{"formula": "PbZnTe2", "sg": "I4/mcm", "case": "at 2 gigapascals", "xc": "DFT (PBE)", "volume [Å³/atom]": 27.6}